compound, system, method, shortest distance from the central gallium atom to a ligand carbon atom [angstrom], longest centre–ligand distance r_max(Ga–C) [angstrom], C-Ga-C5Me5 angle [degrees]
gaseous Ga(C5Me5)Me⁺, "singlet, cation of: methyl(pentamethylcyclopentadienyl)gallium", ωB97X-D3(BJ), 1.925, 2.150, 180